Simulation summary

Q: What does DFT (r2SCAN) give for Br trapped at a vacancy of Ta in TaN in P-62m (the lowest of the inequivalent Ta sites, Br next to 6 N and 1 Ta)?
A: The ħω_min of the three Br normal modes (frozen host) is 22 meV, the second-lowest of the three local vibrational mode energies of Br (host atoms fixed) is 22 meV and the vibrational quantum hν of Br in a rigid host (stiffest of three modes) is 31 meV.